Simulation summary

At the rev-vdW-DF2 level, an oxygen atom occupying a chlorine lattice site in BeCl2 (No. 15) (1 out of 20) (remark: doubtful: it relaxed to a cell whose proportions differ from the given one's by over 8%) shows a ΔE_sub of 1.10 eV.
At the optB88-vdW level, neutral hydrogen in an interstitial position in TiYGe (No. 129) (cell size N_atoms = 24) shows a D(E) averaged from about 0.4 eV below to about 0.4 eV above E_F of 0.985 states/eV per atom.
At the SevenNet-l3i5 (machine-learned potential) level, Te3Se5 (Pm-3m) (remark: doubtful: the cell and its end members may not have kept one structure) shows a mixing energy relative to Te and Se in the Pm-3m structure of -15.47 meV/atom.
At the WC level, L12 Pd3Au (Pm-3m) shows a mixing energy relative to Pd and Au in the Fm-3m structure of -43.01 meV/atom.
According to DFT-PBEsol, NbCr2Ta3C6 (No. 25) has an E_form of -0.36 eV per atom.
According to DFT-PBEsol, a germanium atom occupying a gallium lattice site (site 4 of 5) in Ga2PSb (No. 115) (with 6.25% germanium) has a lattice parameter a of 4.115 angstrom, a lattice parameter c of 22.80 angstrom, an average distance from the dopant site to its 4 nearest neighbors of 2.408 angstrom and a ΔV_atom/V_atom of 0.262 %.
According to DFT-PBEsol, a gold atom occupying a silver lattice site in AlAg (No. 166) (1 out of 16) has a lattice parameter a of 2.925 angstrom, a lattice parameter c of 13.12 angstrom, an average distance from the dopant site to its 12 nearest neighbors of 2.842 angstrom and a ΔV_atom/V_atom of 0.077 %.
At the r2SCAN+rVV10 level, a NiPtSi2(100) slab (No. 31) (7.0 Å thick film) shows a D(E) averaged from about 0.2 eV below to about 0.2 eV above E_F of 0.401 states/eV per atom.
At the PET-OMat-S (machine-learned potential) level, Zr3CN2 (No. 71) shows an E_form of -1.56 eV per atom.
According to revPBE, an isolated sheet of Sn2HfS6 has an electron effective mass m* of 0.35 m₀.
At the DFT-r2SCAN level, a gallium atom occupying a carbon lattice site in dolomite (MgCaC2O6) (1 out of 8) shows a theoretical largest gap near E_F of 5.188 eV and a theoretical gap between the highest occupied and lowest unoccupied levels of 0.000 eV.
At the PET-OMAD-S (machine-learned potential) level, a CuPt-ordered In2AsSb(11-20) slab (No. 160) (4.5 Å thick film) shows a surface energy per unit area of 0.39 J/m².
According to DFT-PBEsol, a nickel atom occupying an iron lattice site (next to 4 Fe and 4 Mn) in Co2Fe3Mn3 (No. 115) (with 16.7% nickel) has a lattice parameter a of 3.965 angstrom, a lattice parameter c of 5.604 angstrom, an average distance from the dopant site to its 8 nearest neighbors of 2.447 angstrom and a ΔV_atom/V_atom of 0.284 %.
According to DFT-PBE, Ti4Ni4SnGeSi2 (Pm) has an E_form of -0.62 eV per atom.
According to DFT-PBE, Ni2GeSi (No. 25) has a lattice parameter a of 3.198 angstrom, a b-axis lattice constant of 3.276 angstrom, a lattice parameter c of 4.797 angstrom, a density of 7.207 g/cm^3, an average nearest-neighbor distance of 2.366 angstrom and a min. internuclear distance of 2.335 angstrom.
In the lab, bulk TiO2 (anatase, I41/amd) shows a smallest direct gap of 3.5 eV. According to HSEsol, a TiO2-II(100) slab (6.8 Å thick film) has a theoretical lowest direct bandgap of 4.062 eV.
At the DFT (LDA) level, AlBNAs (No. 8) shows a D(E) averaged from about 0.2 eV below to about 0.2 eV above E_F of 0.209 states/eV per atom and an avg. Fermi velocity v_F of 9.006 10⁵ m/s.
At the DFT-PBEsol level, a Nb2TaC3(010) slab (No. 71) (8.9 Å thick film) shows a surface energy per unit area of 1.77 J/m².
At the DFT-HSE06 level, a silicon atom occupying a phosphorus lattice site in Mg2PBr (No. 160) (1 out of 7) shows a net spin magnetization integrated over the cell of 1 Bohr magnetons and a maximum spin magnetic moment on a single atom of 0.218 Bohr magnetons.
At the DFT-PBEsol level, SiGeO4 (No. 186) (remark: doubtful: the cell and its end members may not have kept one structure) shows a mixing energy relative to SiO2 and GeO2 in the P63/mmc structure of 4.627 meV/atom.
At the HSEsol level, Si2GeSn (P3m1) shows a theoretical energy band gap of 0.21 eV.
At the DFT-PBEsol level, an In2PSb(11-20) slab (No. 160) (4.4 Å thick film) shows a surface energy per unit area of 0.40 J/m².
At the DFT-PBEsol level, FeCrO3 (No. 155) shows a lattice parameter a of 4.942 angstrom and a lattice parameter c of 13.49 angstrom.
At the PW91 level, a NbP(110) slab (No. 109) (7.1 Å thick film) (remark: doubtful: it includes the strain energy of another functional's geometry) shows a surface energy per unit area of 2.16 J/m².
According to PET-OMat-S (machine-learned potential), SnPb4Se4Te (No. 160) has a bulk modulus B of 39 GPa.
At the DFT (LDA) level, a PtCoGeSi(010) slab (No. 26) (6.0 Å thick film) shows a D(E) averaged from about 0.2 eV below to about 0.2 eV above E_F of 0.566 states/eV per atom.
At the DFT-r2SCAN level, In6P4SbAs (No. 21) shows a density of 5.055 g/cm^3, an average nearest-neighbor distance of 2.597 angstrom, a lattice parameter a of 6.049 angstrom, a b-axis lattice constant of 18.13 angstrom, a lattice parameter c of 6.048 angstrom and an avg. distance from As to its 4 NNs of 2.635 angstrom.
At the r2SCAN+D3(BJ) level, an isolated sheet of monoclinic InSe (2 monolayers) shows a cleaving energy of 0.41 J/m².
According to DFT-PBEsol, Ru substituting for Ta in ferroelectric LiTaO3 (R3c) (1 in 8) has a net spin magnetization integrated over the cell of 3 Bohr magnetons.
At the DFT-PBE level, Pb2CdRh2Ge (No. 42) shows a D(E) averaged from about 0.4 eV below to about 0.4 eV above E_F of 0.539 states/eV per atom.
At the vdW-DF-C09 level, Fe5MnSe6 (No. 164) shows a D(E) averaged from about 0.4 eV below to about 0.4 eV above E_F of 1.072 states/eV per atom, a spin polarisation near the Fermi level of 0.43 % and a maximum spin magnetic moment on a single atom of 2.717 Bohr magnetons.
According to MS2, a sheet of BN (P-6m2) (1 layer) has a harmonic average of the effective mass of holes over crystal directions of 0.655 m₀.